Cu3TaAs2I2 (Cmm2) (at 1.5 GPa) was studied in PET-MAD-S 1.6 (machine-learned potential), where its min. optical phonon freq. at Γ (imag. as negative) equals 52.50 cm^-1.
Within DFT-PBE, LiMn₃Fe₂O₈ (No. 160) (at a pressure of 3 GPa) is found to have a net magnetic moment μ of 0.86 μB/atom.
Within DFT (r2SCAN), tritungsten carbide (W₃C) (No. 62) (at the lattice parameters of Cr₃C) is found to have a near-Fermi-level density of states (DOS, window half-width ≈ 0.4 eV) of 0.365 states/eV per atom.
B3 aluminium antimonide was studied in rSCAN (remark: doubtful: it includes the strain energy of another functional's geometry), where its formation energy equals -0.27 eV/atom. When it is measured, the formation enthalpy is -0.261 eV/atom (298 K).
Within DFT (LDA), Co₂NF (No. 160) is found to have a net magnetic moment μ of 0.45 μB/atom.
Cs2AgSbCl6 double perovskite (Fm-3m) was studied in TPSS, where its effective mass of electrons equals 0.36 m₀.
TaSbSe5 (I4mm) was studied in DFT-PBEsol, where its formation energy equals 0.09 eV/atom.
Within CHGNet 0.3.0 (machine-learned potential), cubic CsMnF3 (Pm-3m) is found to have a bulk modulus B0 of 64 GPa.
C15 SrPd₂ (No. 227) (at the lattice parameters of CaPd₂) was studied in DFT (r2SCAN), where its bulk modulus B0 equals 129 GPa.
GeSi11 (C2) (+2.25% shear strain between [100] and [010]) was studied in DFT (r2SCAN), where its effective mass of electrons equals 0.35 m₀.
wurtzite aluminium nitride (No. 186) (+2% [112̄0] uniaxial strain) was studied in revPBE+D3(BJ), where its harmonic mean of the directional hole effective masses equals 0.629 m₀, its E_strain equals 3.840 meV atom⁻¹ and its uniaxial stress σ (positive in tension) equals 5.950 GPa.
HfZr (No. 187) (biaxially strained by +1% in the (0001) plane) was studied in DFT-PBE, where its V/N equals 23.2 Å³ per atom.
alpha-NaOH (Cmcm) (-1% uniaxial strain along [100]) was studied in DFT-PBE, where its maximum first-shell Na–neighbour separation r_max equals 2.437 angstrom and its average strain perpendicular to the loading direction equals 0.252 %.
SnSi₄C₂Ge₃ (No. 8) (-2% [001] uniaxial strain) was studied in MS2, where its near-Fermi-level density of states (DOS, window half-width ≈ 0.2 eV) equals 0.039 states/eV per atom.
LuNiP (No. 216) was studied in DFT-PBEsol, where its min. optical phonon freq. at Γ (imag. as negative) equals 216.5 cm^-1 and its birefringence n∥ − n⊥ relative to the optic axis equals 0.000.
Cu3Au-type Ni₃Mn (biaxially strained by +0.5% in the (111) plane) was studied in DFT-PBE, where its theoretical energy gap equals 0.00 eV. As measured, unstrained Ni3Mn (ordered fcc, Pm-3m) has a band gap of 0 eV (metallic, no gap).
Within DFT-PBE, Cd₃HgO₄ (No. 12) is found to have a V/N of 14.4 Å³ per atom.
Au₂AlSn (No. 187) (-0.75% [0001] uniaxial strain) was studied in revPBE, where its min. optical phonon freq. at Γ (imag. as negative) equals 44.86 cm^-1.
Mg₂HfZrO₆ (No. 123) was studied in DFT-PBEsol, where its effective mass of electrons equals 0.24 m₀.
Within r2SCAN+D3(BJ), a 2D form of Ge₂P₂Te (+2.4% equibiaxial in-plane strain) is found to have a work function φ of 5.11 eV.
Within MACE-MPA-0 (machine-learned potential), SnGe₂SiO₈ (No. 143) is found to have a min. optical phonon freq. at Γ (imag. as negative) of -77.52 cm^-1.
Within PET-OMAD-S (machine-learned potential), LiAg7 (Fm-3m) is found to have a formation energy of -0.06 eV/atom.
Within DFT-PBE, ScFeSi (No. 62) is found to have a net magnetic moment μ of 0.01 μB/atom.
Within MACE-MPA-0 (machine-learned potential), antiperovskite Ni₂Fe₂N (No. 123) is found to have a V/N of 10.4 Å³ per atom.